Crystal; Symmetry; Case; Theory; Remark; ΔV_rel (q = +1, EF = EV) [Å^3]; Relaxation volume ΔV_rel of the +1 charge state, Fermi energy at the conduction band edge [Å^3]; Lowest (most negative or least positive) strain derivative of the formation energy among defect orientations, (001) biaxial tension, charge state +1, Fermi level at the valence band maximum [meV/%]; max. slope of formation energy vs. (001) biaxial tensile strain across orientational variants of the defect, q = +1, EF = VBM [meV/%]; Strain derivative of the defect formation energy for uniaxial stress along [110] (tensile strain positive), charge state +1, EF at the VBM, minimum over defect orientations [meV/%]; max ∂E_form/∂ε for [110] uniaxial stress, tension positive, maximum taken over orientations, charge state q = +1, εF = VBM [meV/%]
3C-SiC; F-43m; B on C's site next to O on C's site, in its lowest form at each charge; DD-r2SCAN; not checked against measurements; 3.7; 3.4; -84; -49; -66; -17